DFT results

amorphous InGaZnO₄ (a-InGaZnO₄), O atom (bonded to 2 In and 1 Ga; 3.76 Å from the defect) at interstitial H (charge -1; as a hydroxyl; nearest metals In at 2.6 Å, Zn at 2.6 Å, Ga at 2.7 Å, Ga at 2.8 Å and In at 3.0 Å) by DFT (r2SCAN) (remark: such values missed their lab check; a learned potential made the glass; metals trap two of the electrons, and in HSE06 such forms are almost never as stable as charge +1; includes a lasting rearrangement of the glass) -> quadrupole coupling C_Q of ¹⁷O -4.97 MHz, field-gradient asymmetry η 0.68